First-principles data

Crystal	Symmetry	Theory	Energy of formation [eV/atom]
CdZn3S3Te	No. 156	DFT (PBEsol)	-0.62